First-principles data

rhombohedral GaFe8Nb3 (space group R3m, no. 160) | r2SCAN | occupation n_4d per Nb atom: 4.3 | occupied Nb 4d band center relative to the Fermi level: -2.56 eV | occupation n_3d per Fe atom: 6.8 | occupied Fe 3d band center relative to the Fermi level: -2.63 eV | occupation n_4s per Ga atom: 1.2 | occupied Ga 4s band center relative to the Fermi level: -7.34 eV
C14H16CdN2O6S (space group C2/c) | r²SCAN+rVV10 | average Bader volume of N: 13.8 Å3 | average Bader volume of H: 4.9 Å3 | average Bader volume of Cd: 15.3 Å3 | average Bader volume of C: 9.5 Å3 | average Bader volume of O: 16.7 Å3 | average Bader volume of S: 3.6 Å3
rhombohedral Co12TbB6 (space group R-3m, no. 166) | r2SCAN | volume: 9.8 A^3/atom
Ni19Ge12 (space group C2) | r2SCAN | shear modulus G: 61.8 GPa | modulus of elasticity in tension: 166 GPa | Poisson's ratio: 0.34 | ρ_calc: 8.63 g/cm3 | hydrostatic bulk modulus: 171 GPa | elastic anisotropy index Aᵁ: 0.16
cubic Ir4Dy3Ge13 (space group Pm-3n, no. 223) | r2SCAN | average Bader volume of Dy: 15.7 Å3 | average Bader volume of Ir: 20.6 Å3 | average Bader volume of Ge: 17.8 Å3
monoclinic Pd8Fe2Sb (space group C2/m, no. 12) | r2SCAN | Fe–Pd nearest-neighbor distance: 2.55 angstrom | Pd–Sb nearest-neighbor distance: 2.67 angstrom
rhombohedral Zn8AgSc3 (space group R3m, no. 160) | r2SCAN | average QTAIM charge of Sc: 1.47 e | average QTAIM charge of Ag: -0.43 e | average QTAIM charge of Zn: -0.50 e
Rb2Pu2SnSe6 (space group C2/m) | r²SCAN+rVV10 | Pu 6d projected DOS at the Fermi level (states/eV per Pu atom): 0.033 | Pu 5f projected DOS at the Fermi level (states/eV per Pu atom): 0.13 | Sn 5s projected DOS at the Fermi level (states/eV per Sn atom): 0.050 | Sn 5p projected DOS at the Fermi level (states/eV per Sn atom): 0.002 | Se 4p projected DOS at the Fermi level (states/eV per Se atom): 0.026
orthorhombic CuPd2Ti (space group Pmmn, no. 59) | r2SCAN | lightness in the CIE L*a*b* color space: 79 | CIELAB a* (+ red, − green): 1 | b* coordinate in CIELAB colour space: 3 | C* (CIELAB color): 3
hexagonal ZnTi3N (space group P6_3/mmc, no. 194) | r2SCAN | Ti–N nearest-neighbor distance: 2.05 angstrom | Ti–Zn nearest-neighbor distance: 2.84 angstrom
orthorhombic GaSc2Ge2 (space group Immm, no. 71) | r2SCAN | occupation n_4s per Ge atom: 1.3 | occupied Ge 4s band center relative to the Fermi level: -8.78 eV | occupation n_4p per Ge atom: 3.1 | occupied Ge 4p band center relative to the Fermi level: -3.14 eV
CaAg(CO3)2 (space group C2/c) | r2SCAN | linear pressure coefficient of Eg: 4.9 meV/GPa | calculated volumetric deformation potential of the energy gap: -0.34 eV | calculated hydrostatic deformation potential of the lowest direct gap (dE/d ln V): -0.34 eV | logarithmic volume derivative of the magnetic moment: 0.66 | hydrostatic bulk modulus: 69.0 GPa
MgSnSi4O10 (space group P4/ncc) | r2SCAN | energy above the convex hull: 99 meV/atom | cohesive energy of the solid: 5.99 eV per atom | ρ_calc: 3.37 g/cm3 | SOC-corrected formation energy: -2.733 eV per atom
monoclinic RuCaN3 (space group P2/m, no. 10) | r2SCAN | elastic constant C44: 20.8 GPa | elastic constant C55: 77.3 GPa | elastic constant C66: 40.8 GPa | elastic constant C15: -8.3 GPa | elastic constant C25: -22.6 GPa | elastic constant C35: -31.7 GPa
tetragonal Pt2YbSi2 (space group I4/mmm, no. 139) | r2SCAN | volume: 17.1 A^3/atom
TlBiP2S6 (space group P21) | r2SCAN | hole effective mass at 2° from the normal to the bc plane: 0.87 m₀ | hole band mass in a direction inclined at 2° to [001]: 4.7 m₀ | hole mass along the b-axis: 5.0 m₀
monoclinic Pt2IrRuLa8 (space group P2/m, no. 10), 193Ir Mössbauer spectrum | r2SCAN | iridium isomer shift referenced to metallic iridium: 3.54 mm/s
tetragonal K5HBr4 (space group I4/mmm, no. 139) | r²SCAN+rVV10 | occupation n_3p per K atom: 6.0 | centre of gravity of the occupied K 3p states with respect to the top of the valence band: -13.01 eV | occupation n_1s per H atom: 1.6 | centre of gravity of the occupied H 1s states with respect to the top of the valence band: -0.14 eV | occupation n_4p per Br atom: 5.8 | centre of gravity of the occupied Br 4p states with respect to the top of the valence band: -2.12 eV
orthorhombic AgPdSc (space group Cmcm, no. 63) | r2SCAN | interband part of Im ε(ω) at a photon energy of 0.5 eV: 35 | interband part of Im ε(ω) at a photon energy of 0.75 eV: 31 | interband part of Im ε(ω) at a photon energy of 1 eV: 27 | interband part of Im ε(ω) at a photon energy of 1.25 eV: 22 | interband part of Im ε(ω) at a photon energy of 1.5 eV: 22 | interband part of Im ε(ω) at a photon energy of 2 eV: 14
rhombohedral SrTlF3 (space group R3c, no. 161) | r2SCAN | volume: 20.1 A^3/atom
monoclinic C9H7AgN2 (space group P2_1, no. 4) | HSE06 | calculated minimum vertical gap between the valence and conduction bands: 3.78 eV | calculated band gap in the presence of spin-orbit coupling: 3.78 eV
Rb3CeU2O9 (space group P3m1) | r²SCAN+U | magnetization M: 0.07 Bohr magnetons per atom
tetragonal Pd12CrTi3 (space group P4/mmm, no. 123) | r2SCAN | electric field gradient Vzz at Cr: -1.28 ×10²¹ V/m² | η of the EFG at Cr: 0.00 | absolute value of the nuclear quadrupole coupling constant of chromium: 4.66 MHz | Cr NQR frequency ν_NQR (highest line): 2.33 MHz
ThCr2Si2-type Pd2BaAs2 | r2SCAN | interband part of Im ε(ω) at a photon energy of 0.5 eV: 17 | interband part of Im ε(ω) at a photon energy of 0.75 eV: 13 | interband part of Im ε(ω) at a photon energy of 1 eV: 9.3 | interband part of Im ε(ω) at a photon energy of 1.25 eV: 13 | interband part of Im ε(ω) at a photon energy of 1.5 eV: 15 | interband part of Im ε(ω) at a photon energy of 2 eV: 13